Crystal, Space group, Case, Functional, Remark, Result
cyclo[CH(SiI2)CHCHCHCH]* → (Cp)* + SiI2* on the Sc/Si-terminated ScSi(010) surface (axes c < a < b), -, -, harmonic transition-state theory on r²SCAN+rVV10//rev-vdW-DF2, the same calculation in rev-vdW-DF2 missed its lab check on barriers; a reactant or product has no intact minimum; further bonds break past the saddle, log10 of the forward rate constant in s⁻¹ at 200 °C 7.5; log10 of the forward rate constant in s⁻¹ at 300 °C 8.5; log10 of the forward rate constant in s⁻¹ at 400 °C 9.2
"RuAl (CsCl-type), defect-free bulk", -, "uniaxial tension normal to (111) at 0 K, lateral lattice fixed, no shear, minimal cell (slip suppressed)", PBEsol, not checked against measurements, highest normal stress reached in ideal tensile deformation 32.9 GPa
Ni bulk, Fm-3m, etch reaction Ni(s) + Hhfac(g) → Ni(hfac)(g) + 0.5 H2(g), rev-vdW-DF2//r²SCAN+rVV10, only r2SCAN+rVV10 has a lab check's verdict, energy of the overall reaction per atom removed 2.32 eV
β-Si3N4(0001) with 6.0 NH2 and 6.0 NH per nm², -, "band of the antisymmetric N-H stretch of hydrogen-bonded NH2 bonded to Si (one mode per cell) at the reacting site after the step N-H* + RuCp2 → N-Ru(C5H5)* + CpH, 1.5 nm² cell", PBEsol, such values missed their lab check in r2SCAN+rVV10; the product may have lower forms, harmonic wavenumber 3434 cm^-1
amorphous In-Ga-Zn oxide (In:Ga:Zn = 1:4:1), -, "O atom (neighbours Ga at 1.89 Å (which has 4 O), Ga at 1.93 Å (4 O), Ga at 1.93 Å (4 O)), defect-free, quenched sample 1, 1 eV broadening, energy scale calibrated to ZnO's measured peak", r²SCAN with a full core hole, such values missed their lab check; a learned potential made the glass, "E_onset (O K-edge, σ = 0.25 Mb) 533.01 eV; centroid energy of the O K-edge absorption spectrum between 528 and 548 eV 538.31 eV; O K-edge absorption peak energy (single peak) 534.9 eV"
the gas-phase protolysis TaBr5 + HN(CH3)2 → Ta(N(CH3)2)Br4 + HBr, -, -, ωB97X-D3(BJ), -, length of the newly formed Ta–N bond in the first product 1.90 Å; Mayer bond order between the newly bonded Ta and N atoms in the first product 1.37; Hirshfeld charge of Ta in the first product 0.55 e; r(H–Br) for the bond formed in the second product 1.42 Å; MBO(H–Br) for the new bond in the second product 0.99
aluminum monophosphide (AlP), "F-43m, No. 216", "under uniaxial tension along [100], all other stress components relaxed", PBEsol, -, true axial stress σt under 30% tensile strain 29.4 GPa
alpha-gallium mononitride, -, "Zn incorporated on the Ga sublattice paired with F incorporated on the N sublattice, charge +1, atom: N with 3 Ga at 1.91 to 1.93 Å and 1 Zn at 1.95 Å, 1.9 Å from the defect", HSE06 ΔSCF on r²SCAN geometries, such values missed their lab check, "EB(N 1s) − EB(N 1s, perfect crystal) 0.03 eV"
wurtzite aluminium nitride, "P63mc, No. 186", "missing Al atom paired with O incorporated on the N sublattice, charge 0, Cs symmetry, atom: the defect's O, with 3 Al as neighbours", r2SCAN, the ground state's spin is unsure, Einstein wavenumber ν̃_E in the stiffest direction with the remaining atoms held fixed 617 cm^-1; second-highest vibrational wavenumber from the single-atom partial Hessian (all other atoms frozen) 593 cm^-1; lowest vibrational wavenumber from the single-atom partial Hessian (all other atoms frozen) 374 cm^-1
nickel monosilicide (NiSi), "Pnma, No. 62", "P interstitial, P_Si plus the kicked-out Si atom, p_P2 = 1 bar, competing compounds not considered", r²SCAN+rVV10 on rescaled r²SCAN geometries, "not checked against measurements; the lowest interstitial has a host atom off its site, which may take a high barrier to reach; in the undisturbed crystal it would dissolve less, bind to vacancies much more strongly and perhaps move faster", base-10 logarithm of the solid solubility of phosphorus at 100 °C in atoms per matrix atom -27.3; base-10 logarithm of the solid solubility of phosphorus at 400 °C in atoms per matrix atom -17.1; base-10 logarithm of the solid solubility of phosphorus at 800 °C in atoms per matrix atom -12.4
"aqueous-phase reaction SiH3-SiH3 + OH⁻ (Si–Si cleavage, Si cluster model)", -, "4 extra explicit H2O, [etchant] = 1 M, associative pathway", LC-ωPBE-D3(BJ)/SMD//B3LYP-D4, this method missed its lab check; the change with temperature is unreliable, "log₁₀(k_TST/s⁻¹) per bond (80 °C, [etchant] = 1 M) 2.6"
thermal ALD of ruthenium on Ru(10-11) with RuCp(CO)2Et as the precursor and H2O as the co-reactant, -, "doses: 10 Pa for 2 s then 100 Pa for 10 s, with 5 s purges", a mean-field microkinetic model on rev-vdW-DF2 (worse than guessing on published processes), "this model missed its lab check; the model has no sink for the precursor's carbon, so any that stays limits growth; no growth of Ru, with solid C favoured; that may be false, as this functional puts deposition too far uphill", net number of Ru atoms deposited per unit area per cycle at 100 °C 0.00 atoms/nm²; net number of Ru atoms deposited per unit area per cycle at 200 °C 0.00 atoms/nm²
reaction SiI* → I* + Si* on Si/Ti-terminated C54-TiSi2(131) (axes a < b < c), -, -, RPBE//rev-vdW-DF2, no saddle was found on the path, peak energy of the proposed reaction pathway with respect to the adsorbed reactant 0.00 eV
anatase TiO2 co-doped with 1 Dy on Ti and 1 F on O sites per 16 formula units, -, "stress-free P1 cell, most stable atomic arrangement found, axes from the ideal anatase lattice (a ≤ b), evaluated for a single domain at 0 K with strain clamped", LDA, "the same calculation in r2SCAN+rVV10 missed its lab check; a very soft mode makes the permittivity uncertain along one axis; functionals give different space groups; the cell is polar, so this may be a frozen ferroelectric's response", avg. static dielectric constant κ 78.1; zero-frequency relative permittivity along a 45.1; static κ along the b axis 163; static dielectric tensor component εcc 25.9
bare MgO(100) surface, -, "C atom (bonded to 3 H and C; one of 2 alike) of intact adsorbed AlMe2(OiPr), adsorbed at an areal density of 0.71/nm²", r²SCAN+rVV10, -, min. C-H bond distance 1.09 Å; max. C-H bond distance 1.10 Å; carbon–carbon bond length 1.52 Å; vertical distance above the highest heavy atom of the adsorbate-free surface 3.3 Å
Mn-for-Si substitutional defect at the coincidence heterointerface between C54 TiSi2(001) and Ru(0001), -, "most stable site, one solute atom per 0.79 nm², matched at 1:3 surface cells, rotated by 29.9°, Ru strained by 2% and 1.4%, with a the shortest axis and c the longest", r2SCAN, "an idealized interface, with no sites tried inside the Ru", "shortest Mn-Si distance from the solute 2.53 Å; shortest Mn-Ru distance from the solute 2.60 Å; shortest Mn-Ti distance from the solute 2.61 Å; QTAIM charge of the Mn solute 0.32 e; atomic magnetic moment of the Mn solute, Hirshfeld partitioning 3.17 μB; Voronoi atomic volume of segregated Mn 13.7 Å³"
niobium subnitride (Nb2N), "P-31m, No. 162", W interstitial, r2SCAN, -, QTAIM atomic charge q(W) -1.07 e; local magnetic moment on W 0 μB; relaxation volume ΔV_rel 20.6 Å³; closest W-Nb contact 2.26 Å
adsorbed Al(C2H5)3 on the aluminum-terminated (110) surface of Al3Ta already bearing 5.0 C2H5 per square nanometer, -, A = 1.4 nm², rev-vdW-DF2, this method missed its lab check on clean surfaces; it may split as it lands, energy of adsorption (negative = exothermic) -0.57 eV
a-GaZnO (Ga:Zn = 1:1), -, "O atom (neighbours Ga at 1.81 Å (which has 4 O), Zn at 1.89 Å (4 O), Ga at 1.90 Å (3 O); 2.96 Å from the defect) at an O vacancy (charge 0; the missing O was bonded to 1 Ga and 2 Zn; nearest metals Ga at 1.5 Å, Zn at 1.8 Å, Zn at 2.1 Å, Ga at 2.8 Å and Ga at 3.3 Å), convolved with a 1 eV broadening function, energies calibrated on the observed peak of ZnO", r²SCAN with half a core hole, such values missed their lab check; a learned potential made the glass, "E_onset (O K-edge, σ = 0.25 Mb) 532.06 eV; centroid energy of the O K-edge absorption spectrum between 528 and 548 eV 539.16 eV; photon energy of the 1st of 3 absorption maxima at the oxygen K edge 535.8 eV; O K-edge photoabsorption peak location (no. 2 of 3) 539.0 eV; energy of the 3rd of 3 peaks in the O K-edge XAS spectrum 546.2 eV"
intermediate along the RhCl(PF3)2 + SiHCl3 → Rh(SiCl3)(PF3)2 + HCl silylation pathway in the gas phase, -, "singlet state, reacting bonds present: old Rh–Cl and new Rh–Si only", PW6B95-D3(BJ)//ωB97X-D3(BJ), not checked against measurements, enthalpy relative to the separated reactants at 298 K -91.5 kJ/mol
transition state of the gas-phase silylation Ni(tmeda)Cl2 + SiH2Cl2 → Ni(SiHCl2)(tmeda)Cl + HCl, -, singlet path; tmeda: tetramethylethylenediamine, ωB97X-D3(BJ), spin-contaminated, imaginary frequency magnitude 797 cm^-1; Ni···H separation in the additional bonding contact between the reactants 1.57 Å; order of the additional nickel-hydrogen bond between the two reacting species from Mayer analysis 0.33; Cl···Si separation in the additional bonding contact between the reactants 2.58 Å; order of the additional chlorine-silicon bond between the two reacting species from Mayer analysis 0.32; q_Hirshfeld (first reactant fragment) 0.09 e
Ga vacancy near the interface between SiO2 and GaN(1-100), -, "4.3 Å into the GaN from interface 2, at a site bonded to 4 N, Fermi level at the VBM of GaN, against α-Ga", HISS, one site in one model; a hybrid's energy for a metal is a doubtful reference; not checked against measurements, formation energy of the defect with charge q = 0 7.89 eV; formation energy of the defect with charge q = -1 9.68 eV; formation energy of the defect with charge q = -2 12.02 eV; formation energy of the defect with charge q = -3 14.91 eV
baddeleyite (zirconium oxide), -, "Ta incorporated on the Zr sublattice paired with Al incorporated on the Zr sublattice, charge +1, spin 1/2, about C1 symmetry, nucleus: Zr with 7 O at 2.04 to 2.31 Å, 2.31 Å from the atom with the most spin", DD-PBE0 on HSE06 geometries, "a lower, rearranged state exists; the isotropic part lacks core polarization", "b(⁹¹Zr) (axial hf coupling, A∥ = a + 2b) 0.57 MHz"
clean Si(100)-p(2×2) with buckled dimers, -, "band of the rock of CH3 bonded to C (mixed with the C-C stretch of CH3 bonded to C; rock of CH3 bonded to N; the lower in wavenumber of 2 such; 3 modes per cell) at the reacting site after the step Hf(NEtMe)4 → Hf(NEtMe)3* + NEtMe*, simulation cell of 1.2 nm²", PBEsol, not checked against measurements; the product may have lower forms, infrared intensity per cell for polarization perpendicular to the surface 0.4 km/mol